## Si(111), with one Cl on each top Si atom, then modified (Cl replaced by F: 7.8 per nm²), recoil ejection of SiF from the surface, kick along the outward normal to the group SiF as a whole, which has 3 Si-Si bonds to the surface and whose Si lies 1.61 Å below the highest atom, 1.15 nm² cell at 0 K
r²SCAN results
remark: Bader's method divides the host's own bonds unreliably
initial Bader charge of the Si recoil atom: 0.78 e
avg. Bader charge (bonded Si neighbors, pre-kick): 0.06 e